Computed values

c-silicon, complex of substitutional carbon and substitutional sulfur, charge +1, spin 1/2, about C3v symmetry, nucleus: C with 3 Si at 1.91 Å, part of the defect and with the most spin
functional: DD-PBE0 on HSE06 geometries
remark: sensitive to the k-mesh
spin-up minus spin-down electron count in the atom's Voronoi cell: 0.460 electrons